Computed values

formula; space group; system; method; remark; result
(100) germanium with a 2×1 dimer reconstruction and every dimer atom singly F-terminated; -; etch step (*Ge)2(*GeF)GeF + H2O(g) → (*Ge)2GeF(OH) + *GeHF (H2O breaking the Ge-Ge dimer bond), cell area 1.28 nm²; HSE06-D3(BJ)//r2SCAN+rVV10 with a ωB97M-V cluster correction; not checked against measurements; "adsorption energy before reaction (negative if bound) -0.69 eV; reaction energy (from the separated reactants to the product) -0.78 eV"
C; Fd-3m; Ti on C's site, charge +1, spin 1/2, about C1 symmetry, nucleus: C with 3 C at 1.46 to 1.53 Å and 1 Ti at 1.81 Å, 1.81 Å from the atom with the most spin, the higher in isotropic coupling's size of 2 such; PBEsol on HSE06 geometries; -; "isotropic ¹³C hyperfine coupling a 6.57 MHz; axial ¹³C hyperfine coupling b (A∥ = a + 2b) 13.1 MHz; net spin on the atom (in its Voronoi cell) 0.101 electrons"
hydroxylated β-Ga2O3(010) surface with 5.8 terminal and 5.8 bridging OH groups per nm²; -; "O atom (in C5H7O2; bonded to C, and to Ga of the surface; accepting an H bond from O) of reacted acetylacetone (enol) (split into C5H7O2 (on Ga) and H (on O)), θ = 0.73 nm⁻²"; HSE06 ΔSCF on r2SCAN+rVV10 geometries; "its lab check passed, but had no case like this; other products may be lower"; "core-level O 1s binding energy (from the vacuum level of the adsorbate-free surface, calibrated to one measured line) 536.56 eV; core-level O 1s binding-energy shift (relative to the substrate's own line) 0.80 eV"
tetragonal TiTaN2; I4_1/amd, tetragonal; Rh_N defect, ordered alloy; r²SCAN; -; "Bader charge of Rh -1.37 e; magnetic moment of Rh 0 μB; relaxation volume 14.0 Å³; shortest Rh-Ti distance 2.25 Å; shortest Rh-Ta distance 2.41 Å; shortest Rh-N distance 2.93 Å"
monoclinic HfO2; P2_1/c, monoclinic; (C_O + Ta_Hf) complex, charge 0, spin 1/2, on the O site with 4 Hf at a mean 2.20 Å, about C1 symmetry, nucleus: O with 3 Hf at 2.13 to 2.29 Å and 1 Ta at 2.26 Å, 2.62 Å from the atom with the most spin; r2SCAN on HSE06 geometries; "this charge is never the stable one; in a test radical the isotropic part was over 25% off the all-electron value"; "isotropic ¹⁷O hyperfine coupling a -17.4 MHz; axial ¹⁷O hyperfine coupling b (A∥ = a + 2b) -5.08 MHz"
4H-SiC; -; (Si_C + V_C) complex, both on k sites of C, spin moment 1 μB in charge state -1 and 0 μB in charge state -2; DD-r2SCAN; "the same atoms are lower as another defect; it has rearranged away from the named sites; the carrier changes its orbital on the way; one vibration describes it poorly; such barriers missed their lab check, and real ones can be far lower"; "classical capture barrier from the configuration-coordinate curves (electron capture at charge -1) 0.12 eV; Marcus capture barrier (electron capture at charge -1) 0.01 eV; Marcus capture barrier (hole capture at charge -2) 1.85 eV"
Si(100)-(2×1), with one OH and one H on each dimer, and every OH on the same side of the row; -; "O atom (in a molecule with no bond to the surface; bonded to C; accepting an H bond from O) of intact adsorbed EtCOOH, coverage 0.85 per nm²"; r2SCAN ΔSCF on r2SCAN+rVV10 geometries; "the surface is metastable, as it has a lower form; at best metastable, as a reacted form is lower"; core-level O 1s binding energy (from the vacuum level of the adsorbate-free surface, calibrated to one measured line) 536.59 eV
CuI dissociation (CuI* → Cu* + I*) on Al-terminated θ-CuAl2(001) carrying 3.4 preadsorbed CH3CH(CH2)CH3 per square nanometre; -; supercell area of 1.46 nm²; rev-vdW-DF2; "this method missed its lab check on clean surfaces' barriers; the surface itself rearranges; DFT didn't follow the whole path"; "activation barrier from the adsorbed reactant 0.24 eV; reverse activation barrier from the separately adsorbed products 0.61 eV; energy of the transition state relative to the gas-phase reactant -3.01 eV; energy of the transition state less that on the clean surface, both relative to the gas -0.14 eV"
the reaction Al(C2H5)2* + Ti(CH3)Cl3* → Al(C2H5)2Cl* + Ti(CH3)Cl2* on Al-terminated Al3Ti(110); -; -; optB88-vdW//rev-vdW-DF2; "the same calculation in rev-vdW-DF2 missed its lab check; further bonds break past the saddle"; activation barrier from the separately adsorbed reactants 0.52 eV
gas-phase reaction CoCp(CO)2 + SiH(OSiH3)3 → CoH(CO)2 + Si(OSiH3)3(cyclo[CHCHCHCHCH]); -; "second reactant: a molecular model of a hydride; surface modeled: silica"; transition-state theory with Eckart tunneling on PBE0-D3(BJ)//ωB97X-D3(BJ); "not checked against measurements; needs a change of spin, so may be far slower; another path, which needs no crossing of spins, may set the rate"; "log10 of the rate constant in cm³ molecule⁻¹ s⁻¹ (100 °C, triplet path, high-pressure limit) -33.5; log10 of the rate constant in cm³ molecule⁻¹ s⁻¹ (200 °C, triplet path, high-pressure limit) -29.7; log10 of the rate constant in cm³ molecule⁻¹ s⁻¹ (300 °C, triplet path, high-pressure limit) -27.1; log10 of the rate constant in cm³ molecule⁻¹ s⁻¹ (400 °C, triplet path, high-pressure limit) -25.3"
hafnon (HfSiO4); -; V_Si defect, charge state +2, S = 2, approximately Cs symmetry; HSE; "a lower, rearranged state exists; the state is in doubt"; "net spin on all the Hf atoms -0.06 electrons; net spin on all the O atoms 4.07 electrons; net spin on all the Si atoms -0.01 electrons"
Ga-site Fe with added H close to the a-SiO2/a-InGaZnO4 interface; -; 2.6 Å deep in a-InGaZnO4, measured from interface 1; HISS; "one site in one model; shallow levels aren't counted; includes a wider rearrangement of the stack"; "stable charge with the Fermi level at the VBM of amorphous InGaZnO4 3 e; stable charge with the Fermi level at the CBM of amorphous InGaZnO4 0.00 e"
In-Ga-Zn oxide (amorphous, 2:2:1 metal atomic ratio); -; O atom (neighbours Ga at 1.88 Å (which has 4 O), Ga at 1.90 Å (4 O), In at 2.12 Å (6 O)), pristine, quenched model 7, 1 eV broadening, energies calibrated against the measured ZnO peak; LAK with a full core hole on r2SCAN geometries; "such values missed their lab check; a learned potential made the glass"; "onset of the O K-edge absorption (where the cross-section reaches 0.25 Mb) 532.56 eV; centroid of the O K-edge absorption (over 528 to 548 eV) 538.45 eV; peak energy of the O K-edge absorption (1st of 3 peaks) 534.2 eV; peak energy of the O K-edge absorption (2nd of 3 peaks) 536.7 eV; peak energy of the O K-edge absorption (3rd of 3 peaks) 543.4 eV"
Si–O bond scission in Si(CH3)F2–OSiH3 (low-k SiCOH cluster model) by HF together with H3O⁺ in water; -; reactants plus 3 explicit H2O, preformed etchant complex conc. 1 M, associative mechanism; LC-ωPBE-D3(BJ)/SMD//B3LYP-D4; "this method missed its lab check; the change with temperature is unreliable"; log10 of the Eyring rate per bond in s⁻¹ (80 °C, 1 mol/L of preassociated etchant) 0.9
Mo atom dissolved interstitially in amorphous Ru46W28N26; -; atom relaxed after insertion at the largest voids, unweighted mean over sites; r²SCAN; "not checked against measurements; a learned potential made the glass; an estimate, as the glass settled further at some sites"; solution energy (against bulk Mo) 0.32 eV
(0001) face of beta-Si3N4 carrying 6.0 NH2 sites and 6.0 NH sites per nm²; -; "band of the twist of NH2 bonded to Hf and Si (mixed with the rock of NH2 bonded to Hf and Si; the lower in wavenumber of 2 such; one mode per cell) at the reacting site before the step N-H* + N-Hf(NH2)3* → (N)2Hf(NH2)2* + NH3 (earlier: HfCl4 binds at N-H and loses Cl as HCl, then NH3 replaces the grafted group's Cl with NH2, releasing HCl (three times)), 1.5 nm² surface cell"; r2SCAN+rVV10; not checked against measurements; infrared intensity (per cell, field normal to the surface) 0.5 km/mol
ordered Hf0.5Zr0.5O2; Pc, monoclinic; (La_Zr + Ta_Hf) complex, polar orthorhombic phase, Hf and Zr in alternate (001) planes, charge -1, spin 1/2, about C1 symmetry, nucleus: O with 1 Ta at 2.07 Å, 2 Zr at 2.13 to 2.25 Å and 1 Hf at 2.29 Å, 2.07 Å from the atom with the most spin; HSE; -; "isotropic ¹⁷O hyperfine coupling a 1.99 MHz; axial ¹⁷O hyperfine coupling b (A∥ = a + 2b) -3.17 MHz; quadrupole coupling eQVzz/h of ¹⁷O -1.67 MHz; field-gradient asymmetry η 0.44; net spin on the atom (in its Voronoi cell) 0.029 electrons; net p spin on the atom (in its PAW sphere) 0.003 electrons"
the transition state of the gas-phase oxidative addition IrH(PF3)3 + CH3OH → IrH2(CH3O)(PF3)3; -; singlet path; ωB97X-D3(BJ); -; "magnitude of the imaginary frequency 1387 cm-1; total Hirshfeld charge on the first reactant's atoms 0.10 e"
amorphous Ga-Zn oxide (Ga:Zn = 1:5); -; "O atom (bonded to 3 Zn; 2.73 Å from the defect) at an O vacancy with one H 2.6 Å away (charge -1; as H on metal; the missing O was bonded to 1 Ga and 2 Zn; the metals nearest to the vacant site are Zn at 1.4 Å, Zn at 1.5 Å, Zn at 1.8 Å, Ga at 2.5 Å and Zn at 2.9 Å)"; LAK on r2SCAN geometries; "such values missed their lab check; a learned potential made the glass; it may ionize in a larger cell; metals trap two of the electrons, and in HSE06 such forms are almost never as stable as charge +1"; quadrupole coupling C_Q of ¹⁷O 5.19 MHz
Zr-substituted wurtzite ZnO (cation-site fraction 2.08%) with compensating cation vacancies (cation-site fraction 2.08%); -; cell and ions relaxed to zero stress, single Zn46ZrO48 SQS cell; DFT-LDA; not checked against measurements; electromechanical coupling kt² 8.4 %
the reaction CH3CH2OH* → CH3CH2O* + H* on Ru(0001) precovered with 5.9 Cl per nm²; -; 1.02 nm² cell; harmonic transition-state theory on optB88-vdW//rev-vdW-DF2; the same calculation in rev-vdW-DF2 missed its lab check on clean surfaces' barriers; "log10 of the forward rate constant in s⁻¹ (200 °C) 4.1; log10 of the forward rate constant in s⁻¹ (300 °C) 5.7; log10 of the forward rate constant in s⁻¹ (400 °C) 6.8; log10 of the backward rate constant in s⁻¹ (300 °C, per site at unit coverages) 6.0"
an α-In2Se3-type monolayer of Ga2SSe2 (S-Ga-Se-Ga-Se from the bottom); -; the polar form is the one with its fourfold metal below, in a form with sixfold metals and the middle anion centred (AbCaB), on its own relaxed lattice; DFT-LDA; "not checked against measurements; the gap closes away from the polar form, so it's sensitive to the k-mesh"; energy relative to the polar form 222.61 meV per 5-atom cell
parallel-plate capacitor of wurtzite-type ZnO(0001) with both W(110) plates grounded; -; 8 cation planes, bcc W electrodes pseudomorphically strained to the film, single domain; r2SCAN+rVV10; not checked against measurements; mean out-of-plane polar cation-anion offset in the bulk 0.63 Å
amorphous In-Ga-Zn oxide (In:Ga:Zn = 4:1:1); -; "nearest metal to an H on metal at an O vacancy holding one H (charge -1; with two electrons trapped on metals)"; LAK on r2SCAN geometries; "such values missed their lab check, which had only other elements; a learned potential made the glass; most sites may ionize in a larger cell; some sites aren't minima in HSE06; some sites include a lasting rearrangement of the glass; most sites are probably less stable than at charge +1"; "size of the quadrupole coupling C_Q of ¹¹⁵In (mean over 13 sites where that is In) 269 MHz; size of the quadrupole coupling C_Q of ¹¹⁵In (lowest of 13 sites where that is In) 88 MHz; size of the quadrupole coupling C_Q of ¹¹⁵In (highest of 13 sites where that is In) 453 MHz; scatter (1σ) of the size of the quadrupole coupling C_Q of ¹¹⁵In (over 13 sites where that is In) 114 MHz; size of the quadrupole coupling C_Q of ¹¹⁵In (mean over the 4 sites where it's bonded to 4 O and 1 H) 296 MHz; size of the quadrupole coupling C_Q of ¹¹⁵In (mean over the 8 sites where it's bonded to 5 O and 1 H) 241 MHz"
O vacancy near the interface of HfO2/SiO2 on Si(001) (model 2); -; 1.6 Å into the amorphous SiO2 from interface 3, the second interface of SiO2 with HfO2, at a site bonded to 1 Hf + 2 Si, Fermi level at the VBM of Si, against O2 molecules; HSE; "one site in one model; not checked against measurements"; "formation energy (charge +1) 7.44 eV; formation energy (charge 0) 5.67 eV"
zinc-blende InP; F-43m, cubic; (C_P + V_P) complex, charge +1, spin 1/2, about Cs symmetry, nucleus: In with 4 P at 2.55 to 2.60 Å, 8.4 Å from the atom with the most spin, mean of 2 alike; DD-PBE0 on HSE06 geometries; "this charge is never the stable one; rough, as it's sensitive to the k-mesh; the isotropic part lacks core polarization"; "isotropic ¹¹⁵In hyperfine coupling a 35.1 MHz; axial ¹¹⁵In hyperfine coupling b (A∥ = a + 2b) 1.70 MHz"
amorphous In-Ga-Zn oxide (In:Ga:Zn = 1:4:1); -; "O atom (bonded to 1 In and 2 Ga; to 1 In, 1 Ga and 1 Zn without the defect; 3.44 Å from the defect) at interstitial H (charge -1; as a hydroxyl; nearest metals Zn at 2.4 Å, Ga at 2.5 Å, Zn at 2.6 Å, Ga at 2.6 Å and In at 3.1 Å)"; HSE06 on r2SCAN geometries; "such values missed their lab check; a learned potential made the glass; metals trap two of the electrons, and in HSE06 such forms are almost never as stable as charge +1; includes a lasting rearrangement of the glass"; quadrupole coupling C_Q of ¹⁷O 6.23 MHz
polar o-Hf0.5Zr0.5O2 with 6.25% of the cations replaced by Er and 1.56% of the O sites left vacant as compensation; -; ε_xx = ε_yy = +2% referred to the polar phase's (001) plane, this phase's own lowest-energy orientation, one SQS realization, Hf15Zr15Er2O63; r2SCAN+rVV10; -; "volume per cation site 34.55 Å³; mean in-plane stress (positive if tensile) 5.8 GPa"
single Pt adatom at a close-packed step of Al(100); -; -; transition-state theory on r2SCAN+rVV10; "this method missed its lab check on barriers; the prefactor is assumed, and may be tenfold off"; "rate per path of descending the step by exchange (25 °C) 4.5e+06 s⁻¹; rate per path of descending the step by exchange (100 °C) 6.8e+07 s⁻¹; rate per path of descending the step by exchange (250 °C) 1.5e+09 s⁻¹; rate per path of descending the step by exchange (400 °C) 8.2e+09 s⁻¹"
GaN(10-10), bare before modification, with each of 2.0 N per nm² replaced by 3 F; -; reaction N(surface) + 3/2 F2(g) → 3 F(surface) + 1/2 N2(g), 0.99 nm² supercell; HSE06//r2SCAN+rVV10; not checked against measurements; mean reaction energy (from zero up to this coverage) -11.21 eV
θ-Al2O3; C2/m, monoclinic; (Mg_Al + V_O) complex, charge 0, spin 1/2, on the O site with 3 Al at a mean 1.83 Å and the Al site with 6 O at a mean 1.93 Å, about C1 symmetry, nucleus: Mg with 5 O at 1.95 to 2.10 Å, part of the defect, 3.33 Å from the atom with the most spin; HSE; this charge is never the stable one; "quadrupole coupling eQVzz/h of ²⁵Mg 13.4 MHz; field-gradient asymmetry η 0.45; net spin on the atom (in its Voronoi cell) 0.110 electrons; net s spin on the atom (in its PAW sphere) 0.003 electrons; net p spin on the atom (in its PAW sphere) 0.005 electrons; net d spin on the atom (in its PAW sphere) 0.003 electrons"
gaseous TaCl4(Me-amd)⁺; -; doublet, cation of: tetrachloro(N,N'-dimethylacetamidinato)tantalum; ωB97X-D3(BJ); -; "highest Hirshfeld spin population on one Cl atom 0.03; Hirshfeld spin population on the N,N'-dimethylacetamidinato ligand 0.95"